Calculated properties

(100) Ag₃Pd surface in Pmmn, #59, 11.6 Å slab by r2SCAN meta-GGA → vacuum work function 4.54 eV
InAg in P2₁/m, #11 by MS-PBEl (remark: doubtful: it includes the strain energy of another functional's geometry) → formation energy from the elements -0.04 eV per atom
Cd₂BaCs₂O₄ in C2/m, #12 by HSE06 hybrid DFT → calculated band gap E_g 2.80 eV
Ga2Al3Sb5 in Cm by MS2 (remark: doubtful: it includes the strain energy of another functional's geometry) → formation energy from the elements -0.18 eV per atom
(010) lithium orthoniobate surface in Pmn2₁, #31, 11.2 Å slab by HISS → calculated band gap E_g 7.31 eV
(100) VNbO₅ surface in P4/nmm, #129, 16.9 Å slab by PBEsol+U → calculated direct band gap 1.842 eV
titanium diselenide in R3̄m, #166, two-dimensional structure, 1-layer slab by rVV10 → cleaving energy 0.39 J/m2
MgCuP₂O₇ in C2/c, #15 by r2SCAN meta-GGA → direction-averaged hole mass m_h (harmonic mean) 1.882 m_0, maximum atom-resolved spin moment 0.731 μB
Al₅Co in P3̄m1, #164, Ge dopant on an Al site (Ge_{Al}) (site 2 of 3), substitution level 1/20 by DFT (PBEsol) → density of states N(E) averaged over approximately E_F ± 0.4 eV 0.524 states/eV per atom, spin polarization P close to the Fermi level -11.93 %, total spin moment m_s of the cell 1.645 μB, maximum atom-resolved spin moment 0.468 μB
GaAu₄La₂Ge₃ in C222, #21, Si dopant on a Ge site (Si_{Ge}) (4-fold site), substitution level 1/9 by DFT (PBEsol) → density of states N(E) averaged over approximately E_F ± 0.4 eV 0.360 states/eV per atom
InAl2BAs4 in R3m, (11-20) surface, 9.8 Å film by HSE12 → IP 5.26 eV
ZnMgGeSiAs₄ in I4̄, #82 by DFT (PBEsol) → c33 90.07 GPa, c44 42.81 GPa, highest phonon frequency at q = 0 for the cell used in the calculation 373.1 cm⁻¹, excess enthalpy over a mechanical mixture of I4̄ Zn₂GeSiAs₄ and I4̄ Mg₂GeSiAs₄ 14.57 meV/atom, Poisson's ratio from the Hill-averaged bulk and shear moduli 0.289, longitudinal wave speed c_L in a polycrystal 4.935 km s⁻¹
(001) Ag₅Pd₂La₄ surface in P2/m, #10, 8.9 Å slab by r2SCAN meta-GGA → nearest-neighbor distance averaged over all atoms 2.858 Å, height difference between the highest and lowest nuclei in the film 7.584 Å, minimum nearest-neighbour distance 2.748 Å
MoSi₃C₄ in Fmm2, #42 by HSE06 hybrid DFT → total magnetic moment per atom 0.25 μ_B/atom
PdHf in Cmcm, #63, Zn dopant on a Pd site (Zn_{Pd}), substitution level 1/12 by DFT-LDA (remark: doubtful: it includes the strain energy of another functional's geometry) → energy of substitution 1.20 eV
PoSbBr in P3m1, #156 by rVV10 (remark: without LO-TO splitting) → top zone-centre optical mode 159 cm⁻¹